Q: What does PBEsol give for the (110) surface of zinc-blende InP in F-43m (16.6 Å film)?
A: The mean NN distance is 2.529 Å, the vertical distance between the film's topmost and bottommost nuclei is 15.02 Å and the shortest interatomic distance d_min is 2.509 Å.

Task: estimate the rev-vdW-DF2 result for a 2D slab of SnPb3O4 in No. 107 (layer count 2).
Answer: mean NN distance 2.273 Å, thickness between the outermost atoms 7.596 Å and mean interlayer distance 5.130 Å

Q: What does PBEsol give for the VNiSi (110) surface in No. 216 (7.7 Å slab)?
A: The mean NN distance is 2.294 Å, the vertical distance between the film's topmost and bottommost nuclei is 5.900 Å and the shortest interatomic distance d_min is 2.249 Å.

Q: What does PBEsol give for the L12 TiPd3 (111) surface in No. 221 (6.7 Å slab)?
A: The mean NN distance is 2.663 Å, the vertical distance between the film's topmost and bottommost nuclei is 4.421 Å and the shortest interatomic distance d_min is 2.631 Å.